Ba2CeO6U (I4/m)
functional: r2SCAN+U
V/N: 17 A^3/atom

LiTl4AcO8 (R3m)
functional: r2SCAN meta-GGA
V/N: 16 A^3/atom

BiInMg2 (P2_1/m)
functional: r2SCAN+rVV10
V/N: 25 A^3/atom

Sc8AsSe4S3 (R-3m)
functional: r2SCAN meta-GGA
V/N: 19 A^3/atom

CoMgRuTa (F-43m)
functional: r2SCAN meta-GGA
V/N: 14 A^3/atom

K3Mg2PuCl9 (P-3m1)
functional: r2SCAN+U
V/N: 28 A^3/atom

Bi4Po3S3 (R3m)
functional: r2SCAN+rVV10
V/N: 31 A^3/atom

AuBa2O4Sc (P4/mmm)
functional: r2SCAN meta-GGA
V/N: 18 A^3/atom